compound; case; theory; remark; result
free-standing ZrO2 slab (parent phase: tetragonal P42/nmc, orientation: (112), cation layers: 8); Miller indices referred to a 3.6 × 3.6 × 5.2 Å cell, 1 NH3 adsorbed per 37 Å² surface cell on each side; LDA on r²SCAN+rVV10 geometries; "not checked against measurements; the bare film is only metastable; it may have no barrier to the lower form; only metastable"; total-energy change on adsorption per NH3 added to the pristine slab (negative if stabilizing) -1.715 eV
unsupported (101) nanosheet comprising 8 cationic layers of orthorhombic Pca21-Hf0.5Zr0.5O2; 1×2 slab, polar along c, layer-by-layer Hf/Zr ordering, each 74 Å² cell carrying 1 added F⁻ on its positive face and 1 F in place of O on its negative face; r²SCAN+rVV10; "not checked against measurements; includes the effect of the field from its faces' net charge; the bare film is only metastable"; energy change relative to the clean slab per surface charge pair added, with HF uptake and H2O release (negative if favourable) -4.775 eV